Computed values

ClCsI₂Sn (Pmmm); PET-OMat-S (machine-learned potential); E_f: -1.22 eV/atom
PtSe₄Sn, two-dimensional structure; GGA-PBE (remark: doubtful: it includes the strain energy of another functional's geometry); E_f: -0.37 eV/atom
BiNi₂Pb (Amm2); GGA-PBE; E_f: 0.09 eV/atom
R-phase BiFeO₃; optB86b-vdW (remark: doubtful: it includes the strain energy of another functional's geometry); E_f: -1.42 eV/atom